First-principles data

MgTa₂Zr (P4mm, no. 99)
functional: HSE06
density of states within about 0.2 eV of the Fermi level: 0.884 states/eV per atom

Zr3ZnGa3Ge2 (P-62m)
functional: HSE12
density of states within about 0.2 eV of the Fermi level: 0.360 states/eV per atom

IrO2 (P42/mnm)
functional: optB88-vdW
density of states within about 0.2 eV of the Fermi level: 0.515 states/eV per atom

ZnSbAs₂ (Cm, no. 8), lattice parameters set to SnSbAs₂ values
functional: PBEsol
remark: doubtful: a control may not isolate what it is meant to, or may not be quite as described
density of states within about 0.2 eV of the Fermi level: 0.439 states/eV per atom
mean Fermi velocity: 5.700 10⁵ m/s
Drude plasma energy (mean over directions): 4.339 eV
resistivity times mean free path, ρλ (mean over directions): 17.99 10⁻¹⁶ Ω m²

Co₈Sn (I4/mmm, no. 139)
functional: HSE03
density of states within about 0.2 eV of the Fermi level: 0.446 states/eV per atom
spin polarisation near the Fermi level: -39.83 %
largest spin moment on one atom: 1.943 μB

BaLuPd₂Ga₂ (P3̄m1, no. 164)
functional: SCAN+rVV10
density of states within about 0.2 eV of the Fermi level: 0.660 states/eV per atom

Zr2V2C3Si (Imm2)
functional: r2SCAN
density of states within about 0.2 eV of the Fermi level: 0.433 states/eV per atom

Ti₂TaW₅ (C2/m, no. 12), +4.5% equibiaxial strain in (001)
functional: SG4
density of states within about 0.2 eV of the Fermi level: 0.823 states/eV per atom
energy relative to the unstrained cell: 60.24 meV/atom
mean in-plane stress, positive in tension: 14.13 GPa

VPt₃ (Pm3̄m, no. 221), +1% axial strain in the [111] direction
functional: LAK
density of states within about 0.2 eV of the Fermi level: 0.823 states/eV per atom
spin polarisation near the Fermi level: 42.83 %
largest spin moment on one atom: 1.744 μB
energy relative to the unstrained cell: 1.299 meV/atom
uniaxial stress, positive in tension: 2.860 GPa
experiment: unstrained VPt3 (phase not stated): ordered moment = 1 μB (for V, 1.7 K, atomically ordered)

Ta₂WTi (F4̄3m, no. 216)
functional: PBEsol
density of states within about 0.2 eV of the Fermi level: 1.403 states/eV per atom
mean Fermi velocity: 4.872 10⁵ m/s
shear modulus (Hill average): 62.32 GPa
Young's modulus (Hill average): 169.9 GPa
elastic constant C11: 279.9 GPa
elastic constant C12: 170.6 GPa

Zr3RuCd2 (P4/mmm)
functional: r2SCAN+D3(BJ)
density of states within about 0.2 eV of the Fermi level: 0.732 states/eV per atom

W₂IrNi (Pmm2, no. 25)
functional: HSE06
density of states within about 0.2 eV of the Fermi level: 0.466 states/eV per atom
mean Fermi velocity: 5.674 10⁵ m/s

SrRu₂Ge₂ (I4/mmm, no. 139)
functional: HSE06
density of states within about 0.2 eV of the Fermi level: 0.149 states/eV per atom

PdAuIn₂ (Fm3̄m, no. 225)
functional: LDA
density of states within about 0.2 eV of the Fermi level: 0.245 states/eV per atom
mean Fermi velocity: 11.46 10⁵ m/s

InGa₃N₃As (Cm, no. 8), +2% equibiaxial strain in (010)
functional: HSE06
density of states within about 0.2 eV of the Fermi level: 0.046 states/eV per atom
energy relative to the unstrained cell: 10.17 meV/atom
mean in-plane stress, positive in tension: 5.274 GPa

GaAlNAs (P3m1, no. 156), P = 6 GPa
functional: LDA
density of states within about 0.2 eV of the Fermi level: 0.136 states/eV per atom

Mg4Pt3AuGa2 (C2), +3% biaxial strain in the (001) plane, other dimensions held
functional: WC
density of states within about 0.2 eV of the Fermi level: 0.326 states/eV per atom
energy relative to the unstrained cell: 23.50 meV/atom
mean in-plane stress, positive in tension: 6.452 GPa

LaCoNiP₂ (I4̄m2, no. 119), under biaxial strain of +2% in the (001) plane, other dimensions fixed
functional: LDA
density of states within about 0.2 eV of the Fermi level: 1.057 states/eV per atom
spin polarisation near the Fermi level: -14.59 %
largest spin moment on one atom: 0.374 μB

Ni3C (R-3c)
functional: r2SCAN
density of states within about 0.2 eV of the Fermi level: 0.619 states/eV per atom

TaPt (P4/nmm, no. 129), +1.5% equibiaxial strain in (100)
functional: r2SCAN
density of states within about 0.2 eV of the Fermi level: 0.423 states/eV per atom
mean Fermi velocity: 6.116 10⁵ m/s
energy relative to the unstrained cell: 5.862 meV/atom
mean in-plane stress, positive in tension: 3.505 GPa

NiAg₂Si (I4/mmm, no. 139)
functional: r2SCAN
density of states within about 0.2 eV of the Fermi level: 0.406 states/eV per atom
mean Fermi velocity: 7.104 10⁵ m/s

RhPdCu₆ (P4/mmm, no. 123)
functional: PBEsol
remark: doubtful
density of states within about 0.2 eV of the Fermi level: 0.700 states/eV per atom

Ti₄RhAu₃ (I4/mmm, no. 139)
functional: r2SCAN
density of states within about 0.2 eV of the Fermi level: 1.093 states/eV per atom
shear modulus (Hill average): 61.42 GPa
Young's modulus (Hill average): 164.5 GPa
elastic constant C11: 220.9 GPa
elastic constant C12: 137.0 GPa
elastic constant C13: 138.6 GPa

CuInSn (P2₁/m, no. 11)
functional: LDA
density of states within about 0.2 eV of the Fermi level: 0.300 states/eV per atom